Computed values

When tetrakis(dimethylamido)titanium adsorbed on a full inhibitor layer of bis(dimethylamino)dimethylsilane (bound by SiMe2(NMe2)2 + H* → SiC4H12N* + C2H7N; 2.1 per nm²) on amorphous SiO2 with 4.1 OH per nm² (1.45 nm² cell) is calculated with transition-state theory on ωB97M-V//r2SCAN+rVV10 (remark: not checked against measurements; one patch of a glass that a learned potential made; the slab has a lower form; with estimated vibrations), the log10 of the rate constant of molecular desorption in s⁻¹ (150 °C) is 10.7 and the log10 of the rate constant of molecular desorption in s⁻¹ (250 °C) is 12.3.